Hf$_2$Zr$_2$SnS$_{10}$ (space group P$\bar{1}$), neutral S monovacancy ($\mathrm{V_{S}}$) (next to 2 Hf and 1 Zr), supercell size: 30 atoms, reference: pure elements; PET-MAD-S 1.6+D3(BJ) (machine-learned potential); formation energy 3.40 eV
Sc$_5$Ti$_3$N$_8$ (space group R$\bar{3}$m), neutral Ti antisite on the Sc site ($\mathrm{Ti_{Sc}}$) (site 3 of 3), supercell size: 32 atoms, reference: pure elements; hybrid DFT (HSE06) (remark: doubtful: it includes the strain energy of another functional's geometry); formation energy 0.85 eV
La$_2$Fe$_2$GeSi (space group P4mm), neutral Fe antisite on the Ge site ($\mathrm{Fe_{Ge}}$), supercell size: 24 atoms, reference: pure elements; DFT (PBEsol); formation energy 2.47 eV
PtCuPS$_2$ (space group Cmc2$_1$), neutral Cu antisite on the Pt site ($\mathrm{Cu_{Pt}}$), supercell size: 30 atoms, reference: pure elements; DFT (PBEsol); formation energy 2.16 eV
YbPb (space group P4/mmm), neutral Yb monovacancy ($\mathrm{V_{Yb}}$), Pb-rich environment, 32 atoms per supercell; SevenNet-l3i5 (machine-learned potential); formation energy 0.59 eV
Au$_4$In$_3$Sn$_3$Sb$_2$ (space group Cm), neutral Sn antisite on the Au site ($\mathrm{Sn_{Au}}$) (next to 5 In and 3 Sb), supercell size: 36 atoms, reference: pure elements; DFT (r2SCAN); formation energy 1.25 eV
MgTl$_2$SnS$_4$ (space group I$\bar{4}$2m), neutral interstitial S ($\mathrm{S_{i}}$), supercell size: 32 atoms, reference: pure elements; hybrid DFT (HSE06) (remark: doubtful: it includes the strain energy of another functional's geometry); formation energy 1.22 eV
Hf$_5$Ru$_4$Zn (space group P4/mmm), neutral Hf monovacancy ($\mathrm{V_{Hf}}$) (site 1 of 3), supercell size: 40 atoms, reference: pure elements; DFT (PBEsol); formation energy 4.45 eV
MgInAlO$_4$ (space group Cm), neutral interstitial O ($\mathrm{O_{i}}$), supercell size: 28 atoms, reference: pure elements; LAK (remark: doubtful: it includes the strain energy of another functional's geometry); formation energy 1.39 eV
Sn$_4$Ge$_3$Si$_5$ (space group Pmm2), neutral Ge monovacancy ($\mathrm{V_{Ge}}$) (site 2 of 3), supercell size: 24 atoms, reference: pure elements; DFT (r2SCAN); formation energy 1.42 eV
Y$_4$PdS$_2$ (space group Cmcm), neutral interstitial C atom ($\mathrm{C_{i}}$), supercell size: 28 atoms, reference: pure elements; vdW-DF3-opt1 (remark: doubtful: it includes the strain energy of another functional's geometry); formation energy -0.04 eV
SrIr$_5$Zn$_7$ (space group C2), neutral Ir antisite on the Zn site ($\mathrm{Ir_{Zn}}$) (next to 4 Ir and 6 Zn), supercell size: 26 atoms, reference: pure elements; hybrid DFT (HSE06) (remark: doubtful: it includes the strain energy of another functional's geometry); formation energy 1.69 eV
Cd$_7$HgSe$_7$Te (space group Cm), neutral interstitial H atom ($\mathrm{H_{i}}$), supercell size: 32 atoms, reference: pure elements; hybrid DFT (HSE06) (remark: doubtful: it includes the strain energy of another functional's geometry); formation energy 1.69 eV
Li$_2$TeI$_6$, neutral Li antisite on the Te site ($\mathrm{Li_{Te}}$) in a sheet, supercell size: 63 atoms, reference: pure elements; WC (remark: doubtful: it includes the strain energy of another functional's geometry); formation energy 0.94 eV
GaS (space group C2/m), neutral S vacancy (site 3 of 3), 36-atom cell, S-rich; rVV10; formation energy 2.71 eV
Rh2AgGa2 (space group P4/mbm), neutral Rh-on-Ag antisite, 30-atom cell, from the pure elements; r2SCAN+SOC (remark: doubtful: it includes the strain energy of another functional's geometry); formation energy 0.21 eV
FeIr$_5$ (space group Cmmm), neutral Ir monovacancy ($\mathrm{V_{Ir}}$) (site 2 of 3), Ir-rich environment, 48 atoms per supercell; mBEEF (remark: doubtful: it includes the strain energy of another functional's geometry); formation energy 2.48 eV
In$_8$P$_3$As$_4$Sb (space group R3m), neutral P monovacancy ($\mathrm{V_{P}}$) (site 1 of 3), supercell size: 48 atoms, reference: pure elements; DFT (r2SCAN); formation energy 2.78 eV
Pt$_3$TeS$_4$Se, neutral S monovacancy ($\mathrm{V_{S}}$) (site 2 of 2) in a sheet, supercell size: 36 atoms, reference: pure elements; MACE-MPA-0 (machine-learned potential); formation energy 1.91 eV
HfSnS$_4$ (space group P3m1), neutral Hf antisite on the Sn site ($\mathrm{Hf_{Sn}}$) (site 1 of 2), supercell size: 48 atoms, reference: pure elements; PET-MAD-S 1.6+D3(BJ) (machine-learned potential); formation energy -3.54 eV
Cu$_2$RhSe$_4$ (space group P2/m), neutral Se monovacancy ($\mathrm{V_{Se}}$) (next to 2 Cu and 2 Rh), supercell size: 28 atoms, reference: pure elements; r2SCAN+D3(BJ) (remark: doubtful: it includes the strain energy of another functional's geometry); formation energy 2.14 eV
HfRuRhIn (space group F$\bar{4}$3m), neutral Hf monovacancy ($\mathrm{V_{Hf}}$), supercell size: 32 atoms, reference: pure elements; DFT (PBEsol); formation energy 4.99 eV
Ti$_3$TaRu$_2$ (space group P4/mmm), neutral Ta antisite on the Ru site ($\mathrm{Ta_{Ru}}$), supercell size: 24 atoms, reference: pure elements; hybrid DFT (HSE06) (remark: doubtful: it includes the strain energy of another functional's geometry); formation energy 3.13 eV
CdIn2Se4 (space group I-42m), neutral In-on-Cd antisite, 28-atom cell, from the pure elements; DFT (r2SCAN); formation energy 0.92 eV